Computed values

Q: What does LC-ωPBE-D3(BJ)/SMD//B3LYP-D4 give for aqueous Si-N bond scission in SiF3-NHSiF3 (a cluster representing silicon nitride) by HF in the presence of H3O⁺ (associative mechanism, 3 additional explicit waters, preformed etchant complex at 1 mol/L) (remark: this method missed its lab check; the change with temperature is unreliable; rough, as its top isn't a saddle; ωB97M-V's Si-N barriers are far below those from measured etch rates)?
A: The log10 of the Eyring rate per bond in s⁻¹ (80 °C, 1 mol/L of preassociated etchant) is 6.6.

Q: What does ωB97M-V/C-PCM//B3LYP-D4 give for the Sc-N bond cleavage of ScCl2(H2O)-NHSc(OH)2(H2O) by aqueous H2O2 on a path conserving the O-O bond of H2O2, with ScCl2(H2O)-NHSc(OH)2(H2O) a cluster model of ScN (with 3 extra explicit water molecules and 1 M etchant, route where the new group first attaches to the metal) (remark: this method missed its lab check; the change with temperature is unreliable; rough, as its top isn't a saddle; the metal has fewer neighbors than in many solids, so may react far more easily than its film; the metal may hold too few waters; ωB97M-V's barriers on metals are below measured ones; forms with a further bridge, which can be much lower, were left out)?
A: The log10 of the Eyring rate per bond in s⁻¹ (80 °C, 1 mol/L of etchant) is 3.6.

Task: estimate the r2SCAN-D4/SMD//B3LYP-D4 result for the cleavage of the Si–N bond of the silicon nitride cluster model Si(NH2)3-NH2 by H3PO4 in aqueous solution (associative pathway, 2 additional explicit waters, etchant concentration 1 mol/L) (remark: this method missed its lab check; the change with temperature is unreliable; ωB97M-V's Si-N barriers are far below those from measured etch rates).
Answer: log10 of the Eyring rate per bond in s⁻¹ (80 °C, 1 mol/L of etchant) 5.8 and log10 of the Eyring rate per bond in s⁻¹ (160 °C, 1 mol/L of etchant) 7.4

Task: estimate the DLPNO-CCSD(T)/CBS//B3LYP-D4 plus ωB97M-V/SMD solvation result for the oxidation of SiF3-H at its Si-H bond by HF-containing aqueous H2O2 (multi-step oxidation pathway, 3 extra explicit waters, 1 mol L⁻¹ pre-associated etchant) (remark: this method missed its lab check; the change with temperature is unreliable).
Answer: log10 of the Eyring rate per bond in s⁻¹ (80 °C, 1 mol/L of preassociated etchant) -0.5